Calculated properties

Within r²SCAN, Na migration by the vacancy mechanism in V2N (P-31m) (on V's site, paired with a vacancy of V) is found to have a Bader charge on Na at the saddle point of 0.77 e, a magnetic moment of Na at the transition state of 0 Bohr magnetons, a relaxation volume at the saddle point of 2.4 Å³ and a minimum Na-N distance at the transition state of 2.10 Å.